DFT results

Compound, System, Theory, Calculated smallest direct gap [eV]
SbVC2, free-standing 2D crystal, GGA-PBEsol, 1.448